Calculated properties

formation of RhH(CO)3* and CO* from RhH(CO)4* on rhodium (111) precovered with NH at an areal density of 6.0 × 10¹⁴ cm⁻², periodic surface cell of 1.01 square nanometres
functional: harmonic transition-state theory on RPBE//rev-vdW-DF2
remark: a bond is so stretched that an adsorbate may be little more than its pieces; the layer rearranges into a higher form than its reference, and a lower one may exist; an adsorbed state may be short-lived; it may split as it lands; no saddle, as the path falls straight to the products; may be too fast, as any rise to the separated fragments isn't counted
lg(k_fwd/s⁻¹) at 200 °C: 12.9
lg(k_fwd/s⁻¹) at 300 °C: 12.9
lg(k_fwd/s⁻¹) at 400 °C: 12.9